Computed values

[PET-MAD, on structures that it relaxed and DFT didn't] (101)-oriented Zn₂BaSb₂ surface [Pnma] (remark: on (101), O next to Ba, H to Ba and Sb): barrier to splitting adsorbed H2O by a learned potential, which relaxed the structures = 0.76 eV, transition-state energy for splitting H2O by a learned potential, which relaxed the structures = -0.35 eV, energy of H2O's fragments side by side by a learned potential, which relaxed the structures = -0.50 eV